At the r²SCAN+rVV10 level, a surface O atom (bonded to 4 La; 0.7 Å below the adsorbate-free surface's top heavy atom) beside intact adsorbed aniline on clean h-La2O3(0001) surface (coverage 0.83 per nm²) shows a smallest bonded O–La distance of 2.35 Å and a maximum bond distance r_max(O–La) of 2.80 Å.